Calculated properties

formula, symmetry, system, measured, functional, remark, result
Hf₂GeSb, P6₃/mmc, -, -, optB88-vdW, -, D(E) averaged from about 0.4 eV below to about 0.4 eV above EF 0.465 states/eV per atom
PbMn2O6, P-31m, -, -, CHGNet 0.3.0 (machine-learned potential), not the ground state, cell volume per atom 11.4 A^3/atom
PtCoO2, R-3m, -, -, HSE06, -, D(E) averaged from about 0.4 eV below to about 0.4 eV above EF 0.066 states/eV per atom
HP-clinoenstatite MgSiO₃, -, "Ga_Mg defect (site 1 of 2), sublattice concentration 1/12", "undoped MgSiO3 (enstatite, Pbca): band gap 8.8 eV (300 K, normal-incidence specular reflectance)", PBE0, -, calculated maximum gap around the Fermi energy 4.313 eV; calculated gap between the highest occupied and lowest unoccupied levels 2.117 eV; M_tot per cell 1 μB; largest local magnetic moment (spin contribution) 0.273 μB
TiSnS₄, Imma, -, -, r2SCAN, -, calculated direct band gap 0.308 eV
LaPtAlSi2, I4mm, "(100) surface, 6.5 Å film", -, HSE06, -, E_vac − EF 3.93 eV
Ti₅Se₄, I4/m, "Li_Ti defect (12-fold site), sublattice concentration 1/15", -, r2SCAN, -, unit cell dimension a 9.622 Å; unit-cell parameter c 3.537 Å; mean dopant–neighbour distance over the 12 closest atoms 2.781 Å; ΔV_atom/V_atom -0.045 %
Cd₃HgSe₂Te₂, Cm, -, -, r2SCAN, -, unit cell dimension a 16.60 Å; unit-cell edge length b 4.495 Å; unit-cell parameter c 7.761 Å
ordered CaMg₁.₅Zn₀.₅, R-3m, "Au_Zn defect, sublattice concentration 1/4", -, mBEEF, -, D(E) averaged from about 0.4 eV below to about 0.4 eV above EF 0.610 states/eV per atom
TaPt₈, I4/mmm, -, -, r2SCAN, -, D(E) averaged from about 0.2 eV below to about 0.2 eV above EF 0.827 states/eV per atom
ScCo₄Zn, F-43m, "neutral V_Zn defect, 24-atom supercell, referenced to the pure elements", -, HSE06, doubtful: it includes the strain energy of another functional's geometry, defect formation enthalpy ΔHf 2.23 eV
Mn₆Co₅Ni(001) surface, Immm, film thickness 6.0 Å, -, PBEsol, -, specific surface energy 2.77 J/m2